Compound & System & Functional & Remark & Result \\
\hline
α-cristobalite SiO2(101) with 4.9 single silanols per nm² & etch step (*O)3Si(OCH3) + HF(g) + H2O(g) → (*O)2SiF(OCH3) + *OH + H2O(g) (HF breaking the Si-O back bond, with H2O as the proton's relay), 1.63 nm² cell & HSE06-D3(BJ)//r²SCAN+rVV10 & r2SCAN+rVV10 missed its lab check on barriers & intrinsic activation barrier (referenced to the adsorbed reactants) 1.27 eV; transition-state energy relative to the separated reactants -0.10 eV \\
hydroxyl-terminated β-Ga₂O₃(010), 5.8 terminal OH and 5.8 bridging OH per nm² & reaction O-H* + Hf(NMe2)4 → O-Hf(NMe2)3* + HNMe2 (first ligand exchange), surface supercell of 1.37 nm² & HSE06-D3(BJ)//r²SCAN+rVV10 & r2SCAN+rVV10 missed its lab check on barriers; a barrierless path may exist; a lower path may exist; other bonds change too & E_a from the start of the path 0.14 eV; transition-state energy relative to the separated reactants -1.62 eV; reverse reaction barrier relative to the adsorbed product state 0.89 eV; effective energy barrier including the desorption step (largest climb from any state to any later state) 0.86 eV \\
clean (0001)-oriented β-Si₃N₄ slab & etch step HF(g) → F (on 1 Si) + H (on 1 N) (HF splitting its H-F bond, starting over Si and N), cell area 1.50 nm² & r²SCAN+rVV10 & not checked against measurements; no saddle was found; the surface is metastable, as it has a lower form & E_TS − E_IS 0.00 eV \\
clean (001) surface of germanium with 2×1 periodicity & reaction SbH3(g) → SbH2* + H* (dissociative adsorption) at neighbouring atoms of two dimers in one row (bare Ge and bare Ge), surface supercell of 2.56 nm² & rev-vdW-DF2//r²SCAN+rVV10 & r2SCAN+rVV10 missed its lab check on barriers; a barrierless path may exist & transition-state energy relative to the adsorbed state 0.35 eV; transition-state energy relative to the separated reactants -0.29 eV; barrier for the reverse reaction 1.11 eV \\
(110)-oriented rutile GeO₂ whose fluorinated surface holds 5.6 terminal and 5.6 bridging F ligands per square nanometre & etch step *GeF + *O + HF(g) + H2O(g) → *GeF-F + *O-H + H2O(g) (HF splitting its H-F bond over GeF and O, with H2O as the proton's relay), cell area 1.07 nm² & rev-vdW-DF2//r²SCAN+rVV10 & not checked against measurements; a higher saddle may lie on the way; other bonds change too; sensitive to the slab's thickness & ΔE‡ relative to the adsorbed state 1.46 eV; transition-state energy relative to the separated reactants 0.67 eV; E_a,rev (from an intermediate) 0.07 eV; overall activation barrier including product desorption (maximum energy increase from any state to a subsequent one) 1.60 eV \\
clean Cu(111) surface & reaction C6H6N* + H2O → aniline + OH* at a full inhibitor layer of aniline (bound by aniline → C6H6N* + ½ H2; 5.4 per nm²), supercell area of 1.48 nm² & rev-vdW-DF2//r²SCAN+rVV10 & r2SCAN+rVV10 missed its lab check on layers' densities and losses; the reference surface relaxed to a lower form & ΔE‡ (from the adsorbed state) 0.24 eV; transition-state energy relative to the separated reactants 0.24 eV; final-state energy with products adsorbed, relative to reactants at infinite separation 0.08 eV; ΔE_r for non-interacting reactants going to non-interacting products 0.18 eV; E(separated products) − E(separated reactants), with the surface annealed 0.03 eV; energy of desorption of the volatile product 0.10 eV \\
AlN(101̄0) with NH₂ on every surface Al and H on every surface N, one per atom & reaction N-AlMe(OiPr)* + NH3 + NH3 → N-Al(NH2)(OiPr)* + CH4 + NH3 (co-reactant's ligand exchange; following N-H* + AlMe2(OiPr) → N-AlMe(OiPr)* + CH4; the grafted Al is bonded to one N and one NH2 of the surface), surface supercell of 0.93 nm² & HSE06-D3(BJ)//r²SCAN+rVV10 & r2SCAN+rVV10 missed its lab check on barriers; a higher saddle may lie on the way; the saddle covers only a later part of the step & transition-state energy relative to the adsorbed state 2.51 eV; transition-state energy relative to the separated reactants 1.61 eV; reverse reaction barrier relative to the adsorbed product state 2.47 eV; effective energy barrier including the desorption step (largest climb from any state to any later state) 2.51 eV \\
non-crystalline SiO₂ with 1 mol of OH per 6 mol of Si (simulation cell Si₃₆O₇₅H₆) & reaction Si-O + HCl → Si-Cl + H-O of one molecule with one Si-O bond, single typical site: bond length 1.64 Å, Si under attack with 4 O neighbors, departing O with 2 Si neighbors and a bond angle of 132° & rev-vdW-DF2 on r²SCAN+rVV10 geometries & barely checked against measurements; the glass is a bond-switching model; probably about 0.2 eV too low, to judge by coupled cluster on molecules; the highest of 2 saddles & activation energy E_a from the lowest-energy pre-reaction state at the bond 1.94 eV \\
hydrogenated a-SiCN containing 39 atom % H (Si₃₆N₂₂C₂₈H₅₄ supercell) & reaction Si-H + H2O → Si-OH + H2 of one molecule with one Si-H bond, for the bond with the lowest-lying transition state identified & PBE0-D3(BJ) on r²SCAN+rVV10 geometries & barely checked against measurements; the glass is a bond-switching model; probably about 0.2 eV too low, to judge by coupled cluster on molecules & activation energy E_a from the lowest-energy pre-reaction state at the bond 1.67 eV \\
bare monoclinic HfO2(001) & etch step *HfBr2 + HBr(g) → *HfBr2-Br + H (on 1 O) (HBr splitting its H-Br bond; once the site has reacted with 2 HBr), 1.06 nm² cell & RPBE//r²SCAN+rVV10 & not checked against measurements; the surface is metastable, as it has a lower form & ΔE‡ relative to the adsorbed state 0.18 eV; transition-state energy relative to the separated reactants 0.29 eV; overall barrier height, max(E_j − E_i) for state j after state i 0.29 eV \\
amorphous InGaZnO₄ with 6.9×10¹⁴ OH/cm² & reaction C3H9OSi* + H* → C3H10OSi at a full inhibitor layer of (dimethylamino)trimethylsilane (bound by SiMe3(NMe2) + H* → SiC3H9* + C2H7N; 3.4 per nm²), supercell area of 1.16 nm² & HSE06-D3(BJ)//r²SCAN+rVV10 & r2SCAN+rVV10 missed its lab check on layers' densities and losses; one patch of a glass that a learned potential made; the saddle may be that of another motion; the slab has a lower form & activation energy (E_act) 1.55 eV \\
otherwise clean Si₀.₅Ge₀.₅(001)-(2×1) coherently strained to Si (−2.0% strain) & reaction SiH2Cl* → SiHCl* + H* (decomposition of an adsorbed fragment; the group's H moves to a surface Si atom that is two bonds from its site, and its Si atom bonds to a surface Ge atom that is two bonds from its site) at the two atoms of one dimer (Si-SiH2Cl and Si-Cl), surface supercell of 2.36 nm² & RPBE//r²SCAN+rVV10 & r2SCAN+rVV10 missed its lab check on barriers; a state with two lone dangling bonds may have a lower, spin-polarized form; one random arrangement of the alloy; the saddle may be that of another motion & forward reaction barrier, E_a,fwd 0.67 eV; barrier for the reverse reaction 0.64 eV \\
(2×1) Si(100) with H on every dimer atom, one each & etch step (*Si)2(*SiH)SiH + HF(g) + NH3(g) → (*Si)2(*SiH)SiF + H2(g) + NH3(g) (HF replacing H, with NH3 as the proton's relay), cell area 1.18 nm² & ωB97M-V//r²SCAN+rVV10 & r2SCAN+rVV10 missed its lab check on barriers; a barrierless path may exist; a higher saddle may lie on the way; the saddle covers only a later part of the step & ΔE‡ relative to the adsorbed state 0.77 eV; transition-state energy relative to the separated reactants -0.11 eV \\
adsorbate-free α-Al₂O₃(0001) & etch step *Al + *OH + HF(g) → *Al-F + H2O(g) (HF turning OH into H2O; once the site has reacted with 1 HF), cell area 1.37 nm² & ωB97M-V//r²SCAN+rVV10 & not checked against measurements; a barrierless path may exist; a higher saddle may lie on the way; a lower path may exist; a surface atom is also pulled from its site; the saddle covers only a later part of the step & ΔE‡ relative to the adsorbed state 2.04 eV; transition-state energy relative to the separated reactants 1.37 eV \\
hydrogen-passivated (2×1) reconstruction of the silicon (001) surface, outside the reaction site & reaction Si2H6(g) → SiH3* + SiH3* (dissociative adsorption; SiH3 goes to the Si atom and SiH3 to the Ga atom) at the two atoms of one dimer (bare Si and bare Ga), surface supercell of 2.36 nm² & HSE06-D3(BJ)//r²SCAN+rVV10 with a CCSD(T) cluster correction & r2SCAN+rVV10 missed its lab check on barriers & transition-state energy relative to the adsorbed state 0.71 eV; transition-state energy relative to the separated reactants 0.22 eV; overall kinetic barrier (largest cumulative energy climb between any state and a later one) 0.71 eV \\
amorphous TiO₂ with 4.1×10¹⁴ OH/cm² & reaction Ru(acac)3 → Ru(acac)2* + acac* (Ru(acac)3 = tris(acetylacetonato)ruthenium), supercell area of 1.46 nm² & optB88-vdW//r²SCAN+rVV10 & r2SCAN+rVV10 missed its lab check on barriers; a lower, reacted state exists; one patch of a glass that a learned potential made & ΔE‡ (from the adsorbed state) 1.43 eV \\
TiN(111) ending in a complete oxygen layer at the would-be nitrogen sites, with every third O atom bonded to H & reaction O-H* + MoO2Cl2 → O-MoO2Cl* + HCl, supercell area of 0.93 nm² & r²SCAN+rVV10 & this method missed its lab check on barriers; crowded by its periodic images; the adsorbed molecule is an ion; the path was followed in a higher electronic state & ΔE‡ (from the adsorbed state) 0.90 eV \\
amorphous Y2Si2O7 & reaction Si-O + H2O → Si-OH + H-O of one molecule with one Si-O bond, at one 1.7 Å bond picked for a low product, with the attacked Si bonded to 4 O, and the leaving O to 2 Si and 1 Y at angles of 128° and 139° to the bond & r²SCAN on r²SCAN+rVV10 geometries & barely checked against measurements; a learned potential made the glass; other bonds change too; probably about 0.2 eV too low, to judge by coupled cluster on molecules; the search is unsure in glasses with a metal; the highest of 3 saddles; the H passes by way of another atom; includes the molecule's move from another atom, where it may react more easily & activation energy E_a from the lowest-energy pre-reaction state at the bond 1.52 eV \\
amorphous Ta₂O₅ with 4.7×10¹⁴ OH/cm² & reaction Mo(PhEt)2 → Mo(PhEt)* + PhEt (Mo(PhEt)2 = bis(ethylbenzene)molybdenum), supercell area of 1.27 nm² & r²SCAN+rVV10 & this method missed its lab check on barriers; a lower path may exist; crowded by its periodic images; from a constrained structure, not a true saddle; one patch of a glass that a learned potential made; the slab has a lower form & ΔE‡ (from the adsorbed state) 2.54 eV \\
Rh(111) with a terrace F coverage of 4.0 nm⁻² & etch step *RhF3 + *F → RhF4(g) (the Rh is an adatom, and takes F from the terrace), cell area 0.99 nm² & r²SCAN+rVV10 & not checked against measurements; a higher saddle may lie on the way; r2SCAN+rVV10's magnetism here may be an artefact & ΔE‡ 0.30 eV; activation energy of the reverse reaction, measured from the adsorbed products 0.67 eV \\
4H-SiC(0001̄) that is otherwise covered with H & reaction SiCl3CH3(g) → SiCl2CH3* + Cl* (dissociative adsorption) at two neighbouring top atoms (bare C and bare C), surface supercell of 0.98 nm² & RPBE//r²SCAN+rVV10 & r2SCAN+rVV10 missed its lab check on barriers; a spin crossing wasn't calculated & transition-state energy relative to the adsorbed state 1.31 eV; transition-state energy relative to the separated reactants 1.49 eV; barrier for the reverse reaction 2.56 eV; overall kinetic barrier (largest cumulative energy climb between any state and a later one) 1.49 eV \\
a-Si₂N₂O with NH₂, OH and NH surface densities of 1.7, 3.4 and 3.4 nm⁻² & reaction O-H* + SiMe3(NMe2) → O-SiMe3* + HNMe2 (SiMe3(NMe2) = (dimethylamino)trimethylsilane), supercell area of 1.18 nm² & ωB97M-V//r²SCAN+rVV10 & r2SCAN+rVV10 missed its lab check on barriers; its edge-sharing tetrahedra may be unusually reactive; one patch of a glass that a learned potential made; the slab has a lower form & ΔE‡ (from the adsorbed state) 0.52 eV; transition-state energy relative to the separated reactants -0.31 eV \\
amorphous WO₃ with 4.1 × 10¹⁴ OH/cm² (model of W native oxide) & reaction O-H* + HfCp2Cl2 → O-Hf(C5H5)2Cl* + HCl (HfCp2Cl2 = dichlorobis(cyclopentadienyl)hafnium), supercell area of 1.46 nm² & rev-vdW-DF2//r²SCAN+rVV10 & r2SCAN+rVV10 missed its lab check on barriers; a lower path may exist; a structure isn't fully relaxed; one patch of a glass that a learned potential made & ΔE‡ (from the adsorbed state) 0.67 eV; transition-state energy relative to the separated reactants -0.22 eV \\
bare Mo(110) & reaction C6H9* + H2O → hexyne + OH* at a full inhibitor layer of 3-hexyne (bound by hexyne → C6H9* + ½ H2; 3.3 per nm²), 1.54 nm² cell & r²SCAN+rVV10 & this method missed its lab check on layers' densities and losses & ΔE‡ (from the adsorbed state) 0.49 eV; transition-state energy relative to the separated reactants -0.03 eV; final-state energy with products adsorbed, relative to reactants at infinite separation -1.09 eV; ΔE_r for non-interacting reactants going to non-interacting products 1.12 eV; energy of desorption of the volatile product 2.21 eV \\